First-principles data

When HfTiSe4 (space group P2/m) (+2% biaxial strain in the (100) plane) is calculated with DFT-LDA, the average DOS within approximately ±0.2 eV of the Fermi level is 0.261 states/eV per atom, the E_strain is 6.956 meV/atom and the average in-plane stress (tensile positive) is 2.634 GPa. When TiSnTe4 (space group P3m1) (-0.75% biaxial strain in the (0001) plane) is calculated with TM, the average DOS within approximately ±0.2 eV of the Fermi level is 0.469 states/eV per atom.